Fe replacing Mn in MnNi5Sb [P4/mmm] (site fraction 1/4) was studied in DFT (PBEsol), where its lattice parameter a equals 3.523 Å, its lattice parameter c equals 7.145 Å, its average bond length at the dopant site (12 nearest neighbors) equals 2.469 Å and its ΔV/V (per-atom volumes) equals -0.050 %.
Within DFT (PBEsol), Ti2IrRh5 [I4/mmm] is found to have a mean atomic volume of 13.8 Å^3/atom.
Within vdW-DF2, a neutral Pd-on-Y antisite in Y3PdAl5 [P31m] (27-atom cell) is found to have a DOS within ~0.4 eV of EF of 0.471 states/eV per atom.
Within HSE06 hybrid DFT, a neutral F monovacancy (site 4 of 4) in GaF3 [Cmcm] (cell size N_atoms = 24) is found to have a calculated widest band gap in the vicinity of the Fermi level of 4.749 eV, a calculated electronic gap between occupied and empty levels of 1.262 eV, a M_tot per cell of 1 Bohr magnetons and a highest spin magnetic moment among all atomic sites of 0.190 Bohr magnetons. Measurements on undoped GaF3 (R-3c) find a band gap of 9.8 eV.
Ca2CdAsSb [Cmc21] was studied in PET-MAD-S 1.6 (machine-learned potential), where its mean atomic volume equals 27.8 Å^3/atom.
Cs substituting for K in KAuS3 [C2/c] (1 in 6) was studied in vdW-DF3-opt1 (remark: doubtful: it includes the strain energy of another functional's geometry), where its substitution energy E_sub equals -0.18 eV.
Zn replacing Al in NbRu3Al2 [P4/mmm] (site fraction 1/8) was studied in r2SCAN meta-GGA (remark: doubtful), where its substitution energy E_sub equals 1.56 eV.
Within vdW-DF2, a (010)-oriented La5Sn2Ge surface [Pbam] (film 6.3 angstroms in thickness) is found to have a vacuum work function of 2.20 eV.
Within r2SCAN meta-GGA, NaAcPb2S4 [I4/mmm] is found to have a lattice parameter a of 5.979 Å and a lattice parameter c of 12.01 Å.
Within vdW-DF2, the (10-10) surface of ScCuIn [P-62m] (6.3 Å film) is found to have a DOS within ~0.2 eV of EF of 1.042 states/eV per atom.
Within r2SCAN meta-GGA, a (110)-oriented Al2O3 surface [C2/c] (film 9.3 angstroms in thickness) is found to have an electron affinity of 3.59 eV. In experiments on Al2O3 (amorphous), the electron affinity is 3 eV.
A two-dimensional crystal of FeWO4Cl [P4/nmm] (layer number N = 1) was studied in r2SCAN+rVV10 (remark: not the ground state), where its total magnetic moment per atom equals 0.71 μB/atom.
A neutral Te interstitial in Mo4S4Se3Te [Cm] (24-atom cell, from the pure elements) was studied in rVV10, where its E_form equals 2.88 eV.
Within DFT (PBEsol), a (11-20)-oriented HfV3In2C2 surface [P3m1] (film 6.1 angstroms in thickness) is found to have a DOS within ~0.2 eV of EF of 0.719 states/eV per atom.
Within WC, half-Heusler HoAuPb is found to have a total magnetic moment per atom of 1.23 μB/atom.
Al replacing Mg in MgIn7 [Fm-3m] (site fraction 1/4) was studied in DFT (PBEsol), where its substitution energy E_sub equals 0.79 eV.
Within r2SCAN+SOC, a (001)-oriented Pd2Ge3 surface [Pnma] (film 12.6 angstroms in thickness) is found to have a calculated E_gap of 0.00 eV.
Within HSE06 hybrid DFT, a (110)-oriented Ga2NP surface [Pmc21] (film 9.1 angstroms in thickness) is found to have an average nearest-neighbour interatomic distance of 2.003 Å, a height difference between the highest and lowest nuclei in the film of 7.916 Å and a smallest interatomic separation of 1.816 Å.
Cd replacing Au in Ba3Au2Zn2As4 [P-3m1] (site fraction 1/6) was studied in optB88-vdW (remark: doubtful: it includes the strain energy of another functional's geometry), where its substitution energy E_sub equals 0.99 eV.
Pb replacing Si in La2PdSi3 [P6/mmm] (site fraction 1/12) was studied in optB88-vdW, where its DOS within ~0.4 eV of EF equals 0.434 states/eV per atom.
Within rMS-RPBEl, Co6HfGe4 [P-6m2] is found to have a DOS within ~0.4 eV of EF of 0.698 states/eV per atom.
Within DFT (PBEsol), Ta2Nb2C3 [R-3m] is found to have a lowest zone-centre optic mode frequency (negative when imaginary) of 61.97 1/cm.
The (10-10) surface of Nb2Co3Al [P63/mmc] (8.4 Å film) was studied in r2SCAN meta-GGA, where its DOS within ~0.2 eV of EF equals 1.109 states/eV per atom.
A neutral Nb monovacancy (site 3 of 3) in Nb3CN2 [P-6m2] (48-atom simulation cell, with respect to the elemental phases) was studied in TM (remark: doubtful: it includes the strain energy of another functional's geometry), where its E_form equals 4.53 eV.